When hexagonal tungsten silicide (-0.8% uniaxial strain along [1-100]) is calculated with LDA+SOC, the calculated band gap Eg is 0.00 eV. Experimentally, WSi2 (hexagonal, P6222) has a band gap of 0.4 eV (film, from temperature dependence of resistivity, resistivity versus temperature).
When MgCd2HgTe4 in P3m1 (P3m1 order with 30% unlike pairs) is calculated with HSE06 hybrid DFT, the calculated band gap Eg is 1.12 eV.
We ran PBEsol+DMFT on Sr2Ag2MnO2Se2 in I4/mmm and found that its calculated band gap Eg is 0.67 eV.
When Ga5As2Sb3 in I-4m2 (+0.8% uniaxial strain along [110]) is calculated with r2SCANh, the calculated band gap Eg is 0.76 eV.
When Rh2Zn3Pt3 in C222 is calculated with r2SCAN meta-GGA, the calculated band gap Eg is 0.00 eV.
We ran OFR2 on Au8SiGe3S12 in P1 and found that its calculated band gap Eg is 1.40 eV.
We ran DFT (PBEsol) on Nb2Sn3Ge in Fdd2 and found that its calculated band gap Eg is 0.00 eV.
We ran DD-r2SCANH on XeF4 (xenon(IV) fluoride) in I4/m and found that its calculated band gap Eg is 7.90 eV.
When W2Mo2S2Te5Se in Cm (+1.5% biaxial strain in the (001) plane) is calculated with HSE06+D3, the calculated band gap Eg is 1.14 eV.
We ran PBE0 on Ba5BiSbO2 in Cm and found that its calculated band gap Eg is 2.18 eV.
We ran GW (G0W0@HSE06) on CoAsO4 in C2/m and found that its calculated band gap Eg is 4.48 eV.
We ran SCAN on LaZrAgN in Cmcm and found that its calculated band gap Eg is 0.00 eV.
We ran HSE06 hybrid DFT on MgZn4O5 in Immm (+1% biaxial strain in the (001) plane) and found that its calculated band gap Eg is 3.00 eV. In the lab, Zn0.8Mg0.2O (alloy, wurtzite, P63mc) shows an optical gap of 3.75 eV (film, 300 K, nominal composition, Mg fraction 0.1725 by EDX, Tauc plot of absorption).
When V2CrC2 in Cmc2_1 is calculated with MS-B86bl, the calculated band gap Eg is 0.00 eV.
When YLuO3 in R-3c is calculated with DFT-LDA, the calculated band gap Eg is 2.94 eV.
We ran HSE06 hybrid DFT on ZrRuSi in P-62m and found that its calculated band gap Eg is 0.00 eV. In experiments on it, the band gap is 0 eV (Fe2P type, a metal, no gap).
We ran DFT (PBEsol) on ZnCuAl4O8 in F-43m and found that its calculated band gap Eg is 0.00 eV.
When Rb2KAs in P63/mmc is calculated with HSE06 hybrid DFT, the calculated band gap Eg is 0.49 eV.
When InWN3 in Pmc2_1 (+3% biaxial strain in the (001) plane, other dimensions held) is calculated with r2SCANh, the calculated band gap Eg is 1.79 eV.
When In5Te6 in C2/m (-1.5% biaxial strain in the (010) plane) is calculated with HSE06 hybrid DFT, the calculated band gap Eg is 0.00 eV.
We ran DD-RSH-CAM on half-Heusler TiPtGe in F-43m (-0.75% uniaxial strain along [110]) and found that its calculated band gap Eg is 1.38 eV.
We ran HSE06+D3(BJ) on C2H4O2SSe in Pc (at 3 GPa) and found that its calculated band gap Eg is 4.09 eV.
When SrLa3Mg4 in I4_1/amd is calculated with HSE06 hybrid DFT, the calculated band gap Eg is 0.00 eV.
When CTe2 (carbon ditelluride) in Pbcn is calculated with DD-r2SCANH, the calculated band gap Eg is 1.93 eV.